Computed values

monoclinic Co₂P in Pm, monoclinic / r²SCAN / Co 3d PDOS at EF (states/eV/Co atom): 0.21 / P 3p PDOS at EF (states/eV/P atom): 0.042